1. ordered Mg0.6Hg0.4Te in I-4m2: r²SCAN+rVV10 atomic volume 34.0 Å3/atom